DFT results

Calculations on WCl5 adsorbed on α-cristobalite SiO2(101) with 4.9 single silanols per nm² (coverage 0.61 per nm², intact) with r²SCAN+rVV10 yield a distortion energy of the surface on adsorption of 0.23 eV, an energy cost of distorting the adsorbate from its free geometry to its adsorbed geometry of 0.50 eV, an interaction energy of the deformed adsorbate and surface of -1.82 eV, a dispersion component of the adsorption energy from the nonlocal correlation functional of -0.43 eV, a zero-point energy change upon adsorption (ΔZPE) of 0.02 eV and an ω_max of the adsorbate (harmonic) of 399 1/cm.